Calculated properties

formula  case  method  remark  result
clean (0001) facet of Ru  tetrakis(dimethylamido)hafnium adsorbed on a full inhibitor layer of chlorotrimethylsilane (bound by SiMe3Cl → SiC3H8Cl* + ½ H2; 1.9 per nm²), less one molecule per cell,, 1.57 nm² cell  transition-state theory on optB88-vdW//r²SCAN+rVV10  not checked against measurements; the inhibitors move aside, over an unknown barrier; the reference layer relaxed to a lower form; with estimated vibrations  Arrhenius desorption activation energy of the intact molecule at 250 °C 1.80 eV; 150 °C rate constant for desorption as the intact molecule, as log10(k/s⁻¹) 2.1; 250 °C rate constant for desorption as the intact molecule, as log10(k/s⁻¹) 6.2; 350 °C rate constant for desorption as the intact molecule, as log10(k/s⁻¹) 9.0
amorphous TiO$_2$ with 4.1 OH/nm²  HfCl4 adsorbed, 1.46 nm² cell  transition-state theory on ωB97M-V//r²SCAN+rVV10  not checked against measurements; one patch of a glass that a learned potential made  Arrhenius desorption activation energy of the intact molecule at 250 °C 2.09 eV; 150 °C rate constant for desorption as the intact molecule, as log10(k/s⁻¹) -7.3; 250 °C rate constant for desorption as the intact molecule, as log10(k/s⁻¹) -2.5; 350 °C rate constant for desorption as the intact molecule, as log10(k/s⁻¹) 0.7; 450 °C rate constant for desorption as the intact molecule, as log10(k/s⁻¹) 3.0
bare Cu(111)  RuO4 adsorbed on a full inhibitor layer of diethyl sulfide (bound by Et2S → C4H9S* + ½ H2; 2.7 per nm²), less one molecule per cell,, 1.48 nm² cell  transition-state theory on rev-vdW-DF2//r²SCAN+rVV10  not checked against measurements; with estimated vibrations  Arrhenius desorption activation energy of the intact molecule at 250 °C 2.94 eV; 150 °C rate constant for desorption as the intact molecule, as log10(k/s⁻¹) -18.0; 250 °C rate constant for desorption as the intact molecule, as log10(k/s⁻¹) -11.3; 350 °C rate constant for desorption as the intact molecule, as log10(k/s⁻¹) -6.7
amorphous SiO$_2$ with 4.1 OH/nm²  methylsilane adsorbed, 1.45 nm² cell  transition-state theory on optB88-vdW//r²SCAN+rVV10  not checked against measurements; one patch of a glass that a learned potential made; the slab has a lower form  Arrhenius desorption activation energy of the intact molecule at 250 °C 0.54 eV; 150 °C rate constant for desorption as the intact molecule, as log10(k/s⁻¹) 8.5; 250 °C rate constant for desorption as the intact molecule, as log10(k/s⁻¹) 9.8; 350 °C rate constant for desorption as the intact molecule, as log10(k/s⁻¹) 10.6; 450 °C rate constant for desorption as the intact molecule, as log10(k/s⁻¹) 11.2
amorphous Al$_2$O$_3$ with 7.2 OH/nm²  bis(cyclopentadienyl)dimethylhafnium adsorbed, 1.11 nm² cell  transition-state theory on optB88-vdW//r²SCAN+rVV10  not checked against measurements; includes a surface proton's move; one patch of a glass that a learned potential made; the slab has a lower form  Arrhenius desorption activation energy of the intact molecule at 250 °C 0.96 eV; 150 °C rate constant for desorption as the intact molecule, as log10(k/s⁻¹) 8.3; 250 °C rate constant for desorption as the intact molecule, as log10(k/s⁻¹) 10.5; 350 °C rate constant for desorption as the intact molecule, as log10(k/s⁻¹) 12.0; 450 °C rate constant for desorption as the intact molecule, as log10(k/s⁻¹) 13.0
amorphous HfO$_2$ with 6.7 OH/nm²  tetrakis(ethylmethylamido)hafnium adsorbed on a full inhibitor layer of butylphosphonic acid (bound by BuPO3H2 + OH* → PC4H10O3* + H2O; 3.3 per nm²), less one molecule per cell,, 1.19 nm² cell  transition-state theory on rev-vdW-DF2//r²SCAN+rVV10  not checked against measurements; one patch of a glass that a learned potential made; with estimated vibrations  Arrhenius desorption activation energy of the intact molecule at 250 °C 1.16 eV; 150 °C rate constant for desorption as the intact molecule, as log10(k/s⁻¹) 6.7; 250 °C rate constant for desorption as the intact molecule, as log10(k/s⁻¹) 9.3; 350 °C rate constant for desorption as the intact molecule, as log10(k/s⁻¹) 11.1
bare TiC(100)  HfCl4 adsorbed on a full inhibitor layer of butanethiol (bound by BuSH → C4H9S* + H*; 2.5 per nm²), 1.21 nm² cell  transition-state theory on r²SCAN+rVV10  not checked against measurements; with estimated vibrations  Arrhenius desorption activation energy of the intact molecule at 250 °C 2.50 eV; log₁₀ of the Arrhenius prefactor for desorption of the intact molecule, in s⁻¹, at 250 °C 17.7; 150 °C rate constant for desorption as the intact molecule, as log10(k/s⁻¹) -12.0; 250 °C rate constant for desorption as the intact molecule, as log10(k/s⁻¹) -6.3; 350 °C rate constant for desorption as the intact molecule, as log10(k/s⁻¹) -2.5
bare Mo(110)  butyltrihydroxysilane adsorbed, 1.12 nm² cell  transition-state theory on optB88-vdW//r²SCAN+rVV10  not checked against measurements  Arrhenius desorption activation energy of the intact molecule at 250 °C 1.70 eV; 150 °C rate constant for desorption as the intact molecule, as log10(k/s⁻¹) 0.4; 250 °C rate constant for desorption as the intact molecule, as log10(k/s⁻¹) 4.3; 350 °C rate constant for desorption as the intact molecule, as log10(k/s⁻¹) 6.9; 450 °C rate constant for desorption as the intact molecule, as log10(k/s⁻¹) 8.8
clean (110) facet of W  trichloro(cyclopentadienyl)hafnium adsorbed on a full inhibitor layer of bis(dimethylamino)dimethylsilane (bound by SiMe2(NMe2)2 → SiC4H12N* + C2H6N*; 1.3 per nm²), less one molecule per cell,, 1.48 nm² cell  transition-state theory on rev-vdW-DF2//r²SCAN+rVV10  not checked against measurements; the inhibitors move aside, over an unknown barrier; with estimated vibrations  Arrhenius desorption activation energy of the intact molecule at 250 °C 1.91 eV; 150 °C rate constant for desorption as the intact molecule, as log10(k/s⁻¹) -4.1; 250 °C rate constant for desorption as the intact molecule, as log10(k/s⁻¹) 0.3; 350 °C rate constant for desorption as the intact molecule, as log10(k/s⁻¹) 3.2
bare C54 TiSi$_2$(001) surface  (1,3-cyclohexadiene)(p-cymene)ruthenium adsorbed, 1.57 nm² cell  transition-state theory on rev-vdW-DF2//r²SCAN+rVV10  not checked against measurements; the adsorbed molecule has a nearly broken bond; the slab has a lower form  Arrhenius desorption activation energy of the intact molecule at 250 °C 2.87 eV; 150 °C rate constant for desorption as the intact molecule, as log10(k/s⁻¹) -14.4; 250 °C rate constant for desorption as the intact molecule, as log10(k/s⁻¹) -7.9; 350 °C rate constant for desorption as the intact molecule, as log10(k/s⁻¹) -3.5; 450 °C rate constant for desorption as the intact molecule, as log10(k/s⁻¹) -0.3
Si(100)-(2×1), with one H on each dimer atom  bis(ethylbenzene)molybdenum adsorbed, 1.18 nm² cell  transition-state theory on optB88-vdW//r²SCAN+rVV10  not checked against measurements; a structure isn't fully relaxed; an electron probably moves on adsorption; crowded by its periodic images  Arrhenius desorption activation energy of the intact molecule at 250 °C 0.86 eV; 150 °C rate constant for desorption as the intact molecule, as log10(k/s⁻¹) 7.4; 250 °C rate constant for desorption as the intact molecule, as log10(k/s⁻¹) 9.4; 350 °C rate constant for desorption as the intact molecule, as log10(k/s⁻¹) 10.7; 450 °C rate constant for desorption as the intact molecule, as log10(k/s⁻¹) 11.7
hydroxylated monoclinic ZrO2(-111), with 4.5 bridging OH per nm²  MoO2Cl2 adsorbed on a full inhibitor layer of ethanol (bound by EtOH + OH* → C2H5O* + H2O; 4.5 per nm²), 1.33 nm² cell  transition-state theory on rev-vdW-DF2//r²SCAN+rVV10  not checked against measurements; with estimated vibrations  Arrhenius desorption activation energy of the intact molecule at 400 °C 1.38 eV; 250 °C rate constant for desorption as the intact molecule, as log10(k/s⁻¹) 5.3; 400 °C rate constant for desorption as the intact molecule, as log10(k/s⁻¹) 8.3; 550 °C rate constant for desorption as the intact molecule, as log10(k/s⁻¹) 10.2
bare TiN(100)  tricarbonyl(cycloheptatriene)molybdenum adsorbed on a full inhibitor layer of acetic acid (bound by AcOH → C2H3O2* + ½ H2; 5.6 per nm²), less one molecule per cell,, 1.78 nm² cell  transition-state theory on rev-vdW-DF2//r²SCAN+rVV10  not checked against measurements; with estimated vibrations  Arrhenius desorption activation energy of the intact molecule at 250 °C 0.88 eV; 150 °C rate constant for desorption as the intact molecule, as log10(k/s⁻¹) 9.7; 250 °C rate constant for desorption as the intact molecule, as log10(k/s⁻¹) 11.7; 350 °C rate constant for desorption as the intact molecule, as log10(k/s⁻¹) 13.1
amorphous Si3N4 with 4.3 NH2 and 4.3 NH per nm², carrying the product of N-H* + Ru(EtCp)2 → N-Ru(EtCp)* + EtCpH  H2 adsorbed, 1.16 nm² cell  transition-state theory on ωB97M-V//r²SCAN+rVV10  not checked against measurements; one patch of a glass that a learned potential made; the precursor's own reaction is doubtful; the slab has a lower form  Arrhenius desorption activation energy of the intact molecule at 250 °C 0.05 eV; 150 °C rate constant for desorption as the intact molecule, as log10(k/s⁻¹) 12.3; 250 °C rate constant for desorption as the intact molecule, as log10(k/s⁻¹) 12.4; 350 °C rate constant for desorption as the intact molecule, as log10(k/s⁻¹) 12.5; 450 °C rate constant for desorption as the intact molecule, as log10(k/s⁻¹) 12.5
amorphous Ta$_2$O$_5$ with 4.7 OH/nm²  (benzene)(1,3-cyclohexadiene)ruthenium adsorbed, 1.27 nm² cell  transition-state theory on HSE06-D3(BJ)//r²SCAN+rVV10  not checked against measurements; one patch of a glass that a learned potential made; the slab has a lower form  Arrhenius desorption activation energy of the intact molecule at 250 °C 1.36 eV; 150 °C rate constant for desorption as the intact molecule, as log10(k/s⁻¹) 1.9; 250 °C rate constant for desorption as the intact molecule, as log10(k/s⁻¹) 5.0; 350 °C rate constant for desorption as the intact molecule, as log10(k/s⁻¹) 7.1; 450 °C rate constant for desorption as the intact molecule, as log10(k/s⁻¹) 8.6
bare tetragonal W2N(001), of the β-Mo2N type  MoO2Cl2 adsorbed, 1.46 nm² cell  transition-state theory on r²SCAN+rVV10  not checked against measurements; the slab has a lower form  Arrhenius desorption activation energy of the intact molecule at 250 °C 6.85 eV; log₁₀ of the Arrhenius prefactor for desorption of the intact molecule, in s⁻¹, at 250 °C 19.5; 150 °C rate constant for desorption as the intact molecule, as log10(k/s⁻¹) -62.2; 250 °C rate constant for desorption as the intact molecule, as log10(k/s⁻¹) -46.5; 350 °C rate constant for desorption as the intact molecule, as log10(k/s⁻¹) -36.0; 450 °C rate constant for desorption as the intact molecule, as log10(k/s⁻¹) -28.3